{"formula": "Nb-Mo-Co compound Nb₂MoCo", "sg": "#123", "xc": "r2SCAN+rVV10", "net magnetization [μB per atom]": 0.33}
{"formula": "V5Ni", "sg": "P-1", "xc": "hybrid DFT (HSE06)", "atomic volume [A^3/atom]": 12.6}
{"formula": "Pd-Ni compound Pd₄Ni", "sg": "#71", "xc": "DFT (PBEsol)", "D(E) averaged from about 0.2 eV below to about 0.2 eV above EF [states/eV per atom]": 1.683, "spin polarisation in the vicinity of the Fermi level [%]": -53.67, "Voigt–Reuss–Hill shear modulus [GPa]": 65.27, "Young's modulus E in the Hill approximation [GPa]": 177.0, "largest on-site spin moment [μ_B]": 0.945, "ν_VRH": 0.356}
{"formula": "Ti₃Mo₃C₄N₂", "sg": "#99", "case": "in the Ti₃Ta₃C₄N₂ lattice", "xc": "DFT (PBEsol)", "D(E) averaged from about 0.4 eV below to about 0.4 eV above EF [states/eV per atom]": 0.501}